Computed values

RuBa3O6 (space group C2/m) by r²SCAN → barium 5p occupation number per atom 5.8, DOS-weighted average of E − EF over occupied Ba 5p states -11.45 eV, ruthenium 4d occupation number per atom 5.4, DOS-weighted average of E − EF over occupied Ru 4d states -4.72 eV, oxygen 2p occupation number per atom 5.1, DOS-weighted average of E − EF over occupied O 2p states -2.39 eV
NpRbCs2Br6 (space group P21/c) by r²SCAN+U → cesium 5p occupation number per atom 6.0, mean energy of the filled cesium 5p states measured from the valence band edge -7.95 eV, rubidium 4p occupation number per atom 6.0, mean energy of the filled rubidium 4p states measured from the valence band edge -10.47 eV, neptunium 6d occupation number per atom 1.7, neptunium 5f occupation number per atom 4.2
TaPbSbO6 (space group P-31c) by r²SCAN → antimony 5s occupation number per atom 0.7, mean energy of the filled antimony 5s states measured from the valence band edge -8.43 eV, antimony 5p occupation number per atom 1.0, mean energy of the filled antimony 5p states measured from the valence band edge -5.29 eV, oxygen 2p occupation number per atom 5.0, mean energy of the filled oxygen 2p states measured from the valence band edge -3.09 eV
NbTa2O7F (space group Cmmm) by r²SCAN → tantalum 5d occupation number per atom 2.2, mean energy of the filled tantalum 5d states measured from the valence band edge -4.17 eV, niobium 4d occupation number per atom 2.4, mean energy of the filled niobium 4d states measured from the valence band edge -4.13 eV, oxygen 2p occupation number per atom 4.9, mean energy of the filled oxygen 2p states measured from the valence band edge -2.69 eV
HgCsSbCl6 (space group P312) by r²SCAN+rVV10 → cesium 5p occupation number per atom 6.0, mean energy of the filled cesium 5p states measured from the valence band edge -6.75 eV, mercury 5d occupation number per atom 10, mean energy of the filled mercury 5d states measured from the valence band edge -5.65 eV, antimony 5s occupation number per atom 2.0, mean energy of the filled antimony 5s states measured from the valence band edge -6.88 eV
Al3Mg6Ba (space group P21/c) by r²SCAN → barium 5p occupation number per atom 6.0, DOS-weighted average of E − EF over occupied Ba 5p states -13.70 eV, aluminum 3p occupation number per atom 3.3, DOS-weighted average of E − EF over occupied Al 3p states -2.52 eV
CmAt3 (space group R-3) by r²SCAN+rVV10 → occupation number n_6d per Cm atom 1.9, occupied Cm 6d band center relative to the VBM -2.47 eV, occupation number n_5f per Cm atom 7.1, occupied Cm 5f band center relative to the VBM -2.94 eV, astatine 6p occupation number per atom 5.2, mean energy of the filled astatine 6p states measured from the valence band edge -1.43 eV
Mo2TlKO8 (space group P-3m1) by r²SCAN → potassium 3p occupation number per atom 6.0, mean energy of the filled potassium 3p states measured from the valence band edge -10.62 eV, thallium 6s occupation number per atom 0.7, mean energy of the filled thallium 6s states measured from the valence band edge -5.61 eV, thallium 6p occupation number per atom 0.6, mean energy of the filled thallium 6p states measured from the valence band edge -3.39 eV
C9H19Br2N3O5Pt (space group P-1) by r²SCAN+rVV10 → carbon 2p occupation number per atom 2.6, mean energy of the filled carbon 2p states measured from the valence band edge -4.46 eV, oxygen 2p occupation number per atom 4.7, mean energy of the filled oxygen 2p states measured from the valence band edge -3.04 eV, bromine 4p occupation number per atom 5.4, mean energy of the filled bromine 4p states measured from the valence band edge -1.17 eV
In4ZnIr (space group I4/mcm) by r²SCAN → iridium 5d occupation number per atom 8.2, DOS-weighted average of E − EF over occupied Ir 5d states -2.57 eV, zinc 3d occupation number per atom 10, DOS-weighted average of E − EF over occupied Zn 3d states -7.47 eV, indium 5s occupation number per atom 1.1, DOS-weighted average of E − EF over occupied In 5s states -5.56 eV
ZnPd2Sr3 (space group Pnma) by r²SCAN → palladium 4d occupation number per atom 9.7, DOS-weighted average of E − EF over occupied Pd 4d states -2.76 eV, zinc 3d occupation number per atom 10, DOS-weighted average of E − EF over occupied Zn 3d states -7.43 eV
NiFeP (space group P4/nmm) by r²SCAN → iron 3d occupation number per atom 6.8, DOS-weighted average of E − EF over occupied Fe 3d states -2.85 eV, nickel 3d occupation number per atom 8.9, DOS-weighted average of E − EF over occupied Ni 3d states -2.70 eV, phosphorus 3p occupation number per atom 3.9, DOS-weighted average of E − EF over occupied P 3p states -5.64 eV